The N-N pair ($\mathrm{N_{O}}$–$\mathrm{N_{O}}$) in rutile germanium dioxide (P4$_{2}$/mnm) (charge +2, C1 symmetry, atom: the other of the defect's two N, with 1 N and 1 Ge as neighbours) was studied in DFT-r2SCAN, where its on-site IFC along the stiffest principal axis (rest of the lattice fixed) equals 67.8 eV/Å², its on-site force constant along the intermediate principal axis (all other atoms fixed) equals 29.4 eV/Å² and its on-site IFC (softest axis, other atoms fixed) equals 10.7 eV/Å².

Within DFT-r2SCAN, Ga on Hf's site next to N on O's site in HfZrO4 (Pc) (polar orthorhombic phase, Hf and Zr in alternate (001) planes, charge +3, at a 3-fold site of O, C1 symmetry, atom: the defect's N, with 2 O and 1 Ga as neighbours) (remark: further local modes may be missing) is found to have an on-site IFC along the stiffest principal axis (rest of the lattice fixed) of 50.0 eV/Å², an on-site force constant along the intermediate principal axis (all other atoms fixed) of 32.7 eV/Å² and an on-site IFC (softest axis, other atoms fixed) of 6.98 eV/Å².

Within DFT-r2SCAN, a vacancy of Hf next to interstitial H in HfO2 (Pca21) (charge -1, C1 symmetry, atom: the defect's O, with 1 O and 3 Hf as neighbours) is found to have an on-site IFC along the stiffest principal axis (rest of the lattice fixed) of 24.6 eV/Å², an on-site force constant along the intermediate principal axis (all other atoms fixed) of 15.6 eV/Å² and an on-site IFC (softest axis, other atoms fixed) of 5.01 eV/Å².

The H-Si pair ($\mathrm{H_{i}}$–$\mathrm{Si_{Al}}$) in theta-alumina (charge 0, C1 symmetry, atom: the defect's H, with 1 Si and 1 Al as neighbours) was studied in DFT-r2SCAN, where its on-site IFC along the stiffest principal axis (rest of the lattice fixed) equals 17.9 eV/Å², its on-site force constant along the intermediate principal axis (all other atoms fixed) equals 11.1 eV/Å², its on-site IFC (softest axis, other atoms fixed) equals 6.20 eV/Å² and its harmonic ZPE(H) − ZPE(D) equals 94 meV.

Within DFT-r2SCAN, the F-Ca pair ($\mathrm{F_{i}}$–$\mathrm{Ca_{Ga}}$) in wurtzite gallium nitride (charge -2, Cs symmetry, atom: the defect's F, with 2 Ga, 1 Ca and 4 N as neighbours) (remark: further local modes may be missing) is found to have an on-site IFC along the stiffest principal axis (rest of the lattice fixed) of 17.8 eV/Å², an on-site force constant along the intermediate principal axis (all other atoms fixed) of 13.7 eV/Å² and an on-site IFC (softest axis, other atoms fixed) of 10.6 eV/Å².

The Be-Be pair ($\mathrm{Be_{Al}}$–$\mathrm{Be_{Al}}$) in wurtzite aluminum nitride (P6$_{3}$mc) (charge -1, Cs symmetry, atom: the defect's Be with the shorter distance to its nearest N, with 3 N as neighbours) was studied in DFT-r2SCAN, where its on-site IFC along the stiffest principal axis (rest of the lattice fixed) equals 14.0 eV/Å², its on-site force constant along the intermediate principal axis (all other atoms fixed) equals 12.9 eV/Å² and its on-site IFC (softest axis, other atoms fixed) equals 6.82 eV/Å².

Within DFT-r2SCAN, the Si-N pair ($\mathrm{Si_{Y}}$–$\mathrm{N_{O}}$) in cubic yttrium oxide (Ia-3) (charge -2, C1 symmetry, atom: the defect's N, with 1 Si, 3 Y and 1 O as neighbours) is found to have an on-site IFC along the stiffest principal axis (rest of the lattice fixed) of 29.4 eV/Å², an on-site force constant along the intermediate principal axis (all other atoms fixed) of 9.34 eV/Å² and an on-site IFC (softest axis, other atoms fixed) of 8.08 eV/Å².

S on As's site next to Zn on Ga's site in zinc-blende GaAs (F-43m) (charge 0, C3v symmetry, atom: the defect's S, with 3 Ga and 1 Zn as neighbours) was studied in DFT-r2SCAN, where its on-site IFC along the stiffest principal axis (rest of the lattice fixed) equals 7.37 eV/Å², its on-site force constant along the intermediate principal axis (all other atoms fixed) equals 7.36 eV/Å² and its on-site IFC (softest axis, other atoms fixed) equals 6.29 eV/Å².